Simulation summary

F_O in a-InGaZnO4 (cooling rate 3 K/ps), where the removed O had bonds to Zn (1.96 Å), Ga (2.02 Å) and In (2.19 and 2.26 Å); HSE06 (remark: a learned potential made the glass; not checked against measurements; one site in one model; one of its charges may have a lower form; in a larger cell the conduction band may take its electrons); transition level below conduction band (+1/-1) -0.65 eV
orthorhombic strontium bismuth tantalate (space group Cmc2_1), Sc atom occupying a Ta lattice site; HSE06 (remark: less sure for a partly filled d or f shell; the host's gap is unsure); transition level below conduction band (+2/+1) 2.93 eV; transition level below conduction band (+1/-2) 2.76 eV
H interstitial in amorphous In-Al-Zn-O (In:Al:Zn = 3:1:2), S4 (154-atom structural model); HISS (remark: a learned potential made the glass; not checked against measurements); transition level below conduction band (+1/-1, between each charge's most stable site, counting only the hydride at -1) -0.68 eV; transition level below conduction band (+1/-1, between each charge's most stable site) -0.21 eV
Cl on O's site in amorphous In-Ga-Zn oxide (In:Ga:Zn = 10:1:1), at an O site originally bonded to In at 2.01 Å, In at 2.12 Å, In at 2.14 Å; HISS (remark: a learned potential made the glass; not checked against measurements; one site in one model; one of its charges may have a lower form; includes a lasting rearrangement of the glass); transition level below conduction band (+1/-1) -0.68 eV
interstitial hydrogen in amorphous indium–gallium–tin–zinc oxide, In:Ga:Sn:Zn = 2:1:1:2, S3 (145-atom structural model); HISS (remark: a learned potential made the glass; not checked against measurements); transition level below conduction band (+1/-1, between each charge's most stable site, counting only the hydride at -1) -0.39 eV; transition level below conduction band (+1/-1, between each charge's most stable site) 0.04 eV
hydrogen interstitial defect in a-In-W-O, In/W = 14/1, site average; HSE06 (relaxed in HSE06) (remark: a learned potential made the glass; not checked against measurements; the RPA puts such levels lower in energy; single trapped electrons weren't searched, and may be lower in hybrids; some of its traps are shallow in r2SCAN, and may ionise in a larger cell); transition level below conduction band (+1/-1) -0.79 eV; transition level below conduction band (+1/-1, after any downhill hop at each charge) -0.79 eV
interstitial O in amorphous In-Ga-Zn oxide (In:Ga:Zn = 1:3:2), at a site where it rests at charge 0 as a peroxide ion, with O bonded to Ga at 1.88 Å, Zn at 2.05 Å, and O bonded to Zn at 2.13 Å, In at 2.21 Å; HISS (remark: a learned potential made the glass; not checked against measurements, and a related check on crystals missed; one site in one model; includes a lasting rearrangement of the glass); transition level below conduction band (0/-2) 1.59 eV; transition level above valence band (0/-2) 2.18 eV
rutile magnesium fluoride (space group P4_2/mnm), Zn atom occupying a Mg lattice site; r²SCAN with HSE06 band edges (remark: a charge may not be stable; the host's gap may be too narrow); transition level below conduction band (0/-2) 0.29 eV